Simulation summary

| Crystal | Space group | Case | Theory | Electronic DOS in a window of about ±0.4 eV centered on the Fermi energy [states/eV per atom] |
|---|---|---|---|---|
| Ta5Mo3 | P4/mmm | neutral Mo-on-Ta antisite (site 3 of 3), 32-atom cell | DFT-r2SCAN | 0.852 |